| formula | symmetry | case | theory | remark | result |
|---|---|---|---|---|---|
| Ag3P11 | Cm | Ge_P, Wyckoff site 4b, x = 0.33, y = 0.28, z = 0.27, growth conditions minimizing the defect formation energy | r2SCAN with HSE06 band edges | - | formation energy with Fermi level in mid gap 0.38 eV |
| CuCr4GeS8 | F-43m | copper diffusing interstitially, path: the easiest | r2SCAN on a learned potential's paths | - | migration barrier 0.19 eV |
| θ-aluminium oxide | - | F_O–V_O | HSE06 hybrid DFT | - | transition level above valence band (+3/+1) 2.81 eV; transition level below conduction band (+3/+1) 3.76 eV; transition level above valence band (+1/0) 5.76 eV; transition level below conduction band (+1/0) 0.81 eV; transition level above valence band (0/-1) 5.92 eV; transition level below conduction band (0/-1) 0.65 eV |
| lacunar spinel AlV4S8 | F-43m | - | r2SCAN meta-GGA | - | nearest neighbours (Al–S) 2.26 Å; nearest neighbours (V–S) 2.30 Å |
| Mn3O4 | I41/amd | (001) surface, ending in half a plane of Mn over Mn2O4 | r2SCAN+U | - | surface energy 0.92 J/m² |
| anatase titanium(IV) oxide | I4_1/amd | Mg_Ti–N_O | r2SCAN meta-GGA | Mg_Ti–N_O(+5) has rearranged away from the named sites; Mg_Ti–N_O(+5) may not be converged | metastable transition level above valence band (+5/+4) 2.10 eV |
| zinc blende Si0.5Ge0.5 | - | Sn_Ge–O_i, alloy with ordered site occupancy | HSE06 hybrid DFT | Sn_Ge–O_i(0) can rearrange into a lower defect | net spin moment (charge 0) 0 μB |
| Al3O3N | R-3m | V_O | r2SCAN with HSE06 band edges | - | transition level above valence band (+2/+1) 2.16 eV; transition level below conduction band (+2/+1) 3.69 eV; transition level above valence band (+1/0) 2.59 eV; transition level below conduction band (+1/0) 3.27 eV; transition level above valence band (0/-1) 5.69 eV; transition level below conduction band (0/-1) 0.16 eV |
| CuAu-ordered In0.5Al0.5As | P-4m2 | Si_Al | HSE06 hybrid DFT | - | transition level above valence band (+1/0) 1.53 eV; transition level below conduction band (+1/0) 0.00 eV |
| TiGe2O6 | C2/c | vanadium replacing titanium, in the growth limit that most favours this defect | r2SCAN with HSE06 band edges | further charges may be stable | formation energy with Fermi level in mid gap 0.34 eV |
| IrSiS | P2_1/c | V_S | DD-RSH-CAM | - | transition level above valence band (+2/+1) 0.43 eV; transition level below conduction band (+2/+1) 1.19 eV; transition level above valence band (+1/0) 0.56 eV; transition level below conduction band (+1/0) 1.06 eV; transition level above valence band (0/-1) 1.21 eV; transition level below conduction band (0/-1) 0.41 eV |
| TlHCO2 | Pnna | Tl vacancy | r2SCAN with HSE06 band edges | - | transition level above valence band (+1/-1) 1.77 eV; transition level below conduction band (+1/-1) 2.64 eV |
| CuHg2AlSe4 | I-4 | Cu_Hg, Wyck. 2b, frac. coords. 0 0 0.5 | r2SCAN+rVV10 with HSE06 band edges | - | transition level above valence band (0/-1) 0.10 eV; transition level below conduction band (0/-1) 0.77 eV |
| SrCuSn2 (100) | Cmcm | terminated by SrCuSn2 over SrCuSn2 | r2SCAN meta-GGA | - | tensile surface stress averaged over directions 0.7 N/m |
| La2Cu2O2TeS | P4mm | V_O | r2SCAN with HSE06 band edges | further charges may be stable | emission width at 300 K (hole capture at charge 0) 0.29 eV |
| BiVO4 | Pbcn | O vacancy, site 8d at 0.15 0.31 0.04 | DD-RSH-CAM | further charges may be stable | transition level above valence band (+2/+1) 2.38 eV; transition level below conduction band (+2/+1) 2.13 eV |